Crystal	Space group	Case	Method	Remark	Result
4H-SiC(0001), with one OH on each top Si atom	-	band of the torsion of OH bonded to Si (mixed with the motion of the slab's own bonds; 7 modes per cell), 1.0 nm² cell	DFT (PBEsol)	an idealized termination; less sure, as it couples to atoms that were held	intensity-weighted band center in the harmonic approximation 555 cm^-1
GaN(10-10), with one NH2 on each top Ga and one H on each top N	-	band of the symmetric N-H stretch of weakly hydrogen-bonded NH2 bonded to Ga (6 modes per cell), 1.0 nm² cell	DFT (PBEsol)	-	intensity-weighted band center in the harmonic approximation 3267 cm^-1
diamond (C)	-	C–Si defect pair (C_i–Si_C), charge -2, Cs symmetry, local vibrational mode: the 2nd highest of 2	DFT (r2SCAN)	-	harmonic frequency 1645 cm^-1; harmonic frequency with ¹³C substituted for ¹²C at the defect C atom 1607 cm^-1
chlorinated α-Al2O3(0001), with 5.1 terminal Cl and 5.1 bridging OH per nm²	-	band of the bend of OH bonded to three Al (the higher in wavenumber of 2 such; 7 modes per cell), 1.4 nm² cell	DFT (PBEsol)	such values missed their lab check in r2SCAN+rVV10	intensity-weighted band center in the harmonic approximation 1034 cm^-1
α-cristobalite SiO2(101) slab bearing 4.9 single silanols (≡Si-OH) per square nanometer of surface	-	band of the Mo-O stretch of O bonded to Mo (one mode per cell) at the reacting site after the step O-H* + MoOCl4 → O-MoOCl3* + HCl, 1.6 nm² per periodic cell	r2SCAN+rVV10	such values missed their lab check in r2SCAN+rVV10; the product may have lower forms	harmonic vibrational frequency 1057 cm^-1; harmonic frequency with H replaced by D 1057 cm^-1
ferroelectric orthorhombic HfO2	-	O–H defect pair (O_i–H_i), charge +1, at a 3-fold site of O, C1 symmetry, local vibrational mode: the 3rd highest of 4, a bend or wag of H across its bond to O	HSE06 at r2SCAN's lattice	the structure may be metastable in r2SCAN	harmonic frequency 969 cm^-1
β-Si3N4(0001) with 6.0 NH2 and 6.0 NH per nm²	-	band of the bend of NH bonded to two Si (the lower in wavenumber of 2 such; 2 modes per cell) at the reacting site before the step N-H* + MoCl5 → N-MoCl4* + HCl, 1.5 nm² cell	rev-vdW-DF2	such values missed their lab check in r2SCAN+rVV10	intensity-weighted band center in the harmonic approximation 784 cm^-1
zincblende SiGe	-	H–H defect pair (H_i–H_i), an ordered alloy, charge 0, C2v symmetry, local vibrational mode: the 3rd highest of 4, mainly a rattling of the whole H2 molecule	RPBE at r2SCAN's lattice	-	harmonic vibrational frequency (64-site supercell, single k-point) 707 cm^-1
gaseous GeOCl2	-	name: dichlorooxogermanium	ωB97X-D3(BJ)	-	harmonic frequency 1 of 6 (lowest to highest) 161 cm^-1; harmonic frequency 2 of 6 (lowest to highest) 192 cm^-1; harmonic frequency 3 of 6 (lowest to highest) 214 cm^-1; harmonic frequency 4 of 6 (lowest to highest) 448 cm^-1; harmonic frequency 5 of 6 (lowest to highest) 474 cm^-1; harmonic frequency 6 of 6 (lowest to highest) 1023 cm^-1
AlN(0001) with H2O on one quarter of the topmost Al atoms and OH on all the others	-	band of the wag of OH2 bonded to Al (the lower in wavenumber of 2 such; one mode per cell), 1.0 nm² per periodic cell	rev-vdW-DF2	the slab has an unscreened polarization field	harmonic vibrational frequency 990 cm^-1
diamond cubic Si	Fd-3m, cubic	O–Li defect pair (O_i–Li_i), charge +1, Cs symmetry, local vibrational mode: the 4th highest of 4, mostly of atoms other than the defect's O and Li	DFT (r2SCAN)	-	harmonic frequency 525 cm^-1; harmonic mode frequency ω (defect Li as ⁶Li instead of ⁷Li) 527 cm^-1
hydroxylated bixbyite In2O3(111) surface with 3.4 bridging OH/nm²	-	band of the rock of CH3 bonded to Si (the highest in wavenumber of 3 such; 3 modes per cell) at the reacting site after the step O-H* + SiMe3(NMe2) → O-SiMe3* + HNMe2, 1.8 nm² per periodic cell	DFT (PBEsol)	such values missed their lab check in r2SCAN+rVV10; the product may have lower forms	intensity-weighted band center in the harmonic approximation 820 cm^-1
gaseous ReO2H⁻	-	doublet, anion of: hydridodioxorhenium	ωB97X-D3(BJ)	-	harmonic frequency 1 of 6 (lowest to highest) 258 cm^-1; harmonic frequency 2 of 6 (lowest to highest) 269 cm^-1; harmonic frequency 3 of 6 (lowest to highest) 695 cm^-1; harmonic frequency 4 of 6 (lowest to highest) 949 cm^-1; harmonic frequency 5 of 6 (lowest to highest) 1021 cm^-1; harmonic frequency 6 of 6 (lowest to highest) 1962 cm^-1
zinc-blende ZnS(110) slab bearing two intact H2S, one SH and one H for every three surface Zn atoms	-	band of the wag of SH2 bonded to Zn (mixed with the bend of SH bonded to Zn; rock of SH2 bonded to Zn; the higher in wavenumber of 2 such; one mode per cell), 1.2 nm² per periodic cell	r2SCAN+rVV10	-	harmonic vibrational frequency 623 cm^-1; harmonic frequency with H replaced by D 450 cm^-1
monoclinic ZrO2	P21/c, monoclinic	C substituting for O, charge +3, at a 3-fold site of O, C1 symmetry, local vibrational mode: the highest of 2	HSE06 at r2SCAN's lattice	its lab check passed, but had no case like this	harmonic frequency 1082 cm^-1
(0001) facet of hexagonal wurtzite ZnO hydroxylated to 5.6 bridging OH sites per nm²	-	band of the symmetric Mo-O stretch of O bonded to Mo and Zn (mixed with the skeletal bend at Zn bonded to four O; one mode per cell) at the reacting site after the step O-H* + MoO2Cl2 → O-MoO2Cl* + HCl, 1.1 nm² per periodic cell	r2SCAN+rVV10	such values missed their lab check in r2SCAN+rVV10; the slab has an unscreened polarization field; the product may have lower forms	harmonic vibrational frequency 848 cm^-1; harmonic frequency with H replaced by D 851 cm^-1